Task: estimate the DFT-PBE result for LaTiTaO6 (space group Pna21) (-0.75% biaxial strain in the (001) plane).
Answer: longest distance from O to its first shell of neighbours 2.153 Å and strain normal to the (001) plane 0.459 %

Task: estimate the DFT-PBE result for Ta3NbO10 (space group Pm, #6) (ε_[001] = +0.5%, uniaxial).
Answer: longest distance from O to its first shell of neighbours 2.236 Å and mean transverse strain -0.144 %

Task: estimate the DFT-PBEsol result for theta-Al2O3 (space group C2/m) (+0.8% biaxial strain in the (001) plane).
Answer: longest distance from O to its first shell of neighbours 2.015 Å and strain normal to the (001) plane -0.421 %

Task: estimate the DFT-PBE result for orthorhombic tridymite (SiO2) (space group C2221) (+1% biaxial strain in the (001) plane).
Answer: longest distance from O to its first shell of neighbours 1.637 Å and strain normal to the (001) plane -0.110 %

Q: What does DFT-PBEsol give for GeSi3O8 (space group C2, #5) (ε_[001] = -3%, uniaxial)?
A: The longest distance from O to its first shell of neighbours is 1.744 Å and the mean transverse strain is -0.128 %.

Task: estimate the DFT (r2SCAN) result for Zr6TiGeO16 (space group C2) (-3.6% biaxial strain in the (001) plane).
Answer: longest distance from O to its first shell of neighbours 2.250 Å and strain normal to the (001) plane 5.314 %

Task: estimate the DFT-PBE result for KLaZr2O6 (space group Pmma, #51) (biaxially strained by -0.75% in the (001) plane).
Answer: longest distance from O to its first shell of neighbours 2.397 Å and strain normal to the (001) plane 0.517 %

Task: estimate the DFT (LDA) result for BaBiO2Cl (space group Cmcm, #63) (biaxially strained by -2% in the (001) plane).
Answer: longest distance from O to its first shell of neighbours 2.174 Å and strain normal to the (001) plane 0.941 %